DFT results

compound & space group & case & method & volume [Å³ per atom] \\
\hline
Zn₂Al₃ & P-3m1 & - & r²SCAN & 17.3 \\
Cs₂CuMnI₅Cl & Fmm2 & spins parallel & r²SCAN & 38.7 \\
SrMg5 & P6/mmm & - & BLYP & 28.3 \\
PtCu5 & P4/mmm & - & PET-OMAD-S (machine-learned potential) & 12.0 \\
Ag4Pt4Bi & I4/mmm & - & HSE06 & 17.2 \\
ordered Ti₃Sc₀.₅In₀.₅N & P4/mmm & - & PET-OMAD-S (machine-learned potential) & 14.5 \\
SrAsH & R3m & -0.75% biaxial strain in the (0001) plane & PET-OMat-S+D3(BJ) (machine-learned potential) & 21.3 \\
Sc₃Co₂Zn & P4/mmm & - & HISS & 17.4 \\
Ag₄NiPtSe₄ & Cm & - & PBEsol & 19.1 \\
AgAu₅In₄Sb₄ & P-1 & +0.5% biaxial strain in the (100) plane & PBEsol & 23.6 \\
LiZrRhPb & F-43m & - & PBEsol & 17.0 \\
ordered Sn₀.₅Ge₀.₅SSe & Cm & -1% biaxial strain in the (100) plane & r2SCAN+D3(BJ) & 22.6 \\
Fe4AlSi3 & P4/mmm & - & r²SCAN & 10.4 \\
Au₂GaSn₂ & Cmc2₁ & +2.4% uniaxial strain along [010] & r2SCAN+SOC & 24.0 \\
Sr₉Cd₄Bi₉ & Pbam & +2% biaxial strain in the (010) plane & optB88-vdW & 37.0 \\
Ti₆IrS₂ & P-62m & - & r²SCAN & 15.2 \\